YZrPt2 (Amm2, No. 38), (010) surface plane, 5.3 Å film by PW91 -> calculated band gap 0.00 eV
wurtzite aluminum nitride (P63mc, No. 186) by RPBE -> calculated band gap 4.06 eV [experiment: band gap 6.0 eV (wurtzite, 300 K)]